r2SCAN gives Al1 F8 Li1 Mg2 [P4̄2₁m, tetragonal] a magnetic moment of 0.00 μB per atom.
r2SCAN+D4 gives LiB2C2 [R-3m] a magnetic moment of 0.00 μB per atom.
r2SCAN+rVV10 gives S1 Si1 Te1 [I2₁2₁2₁, orthorhombic] a magnetic moment of 0.00 μB per atom.
r2SCAN gives LaPt2Si [I41/amd] a magnetic moment of 0.00 μB per atom.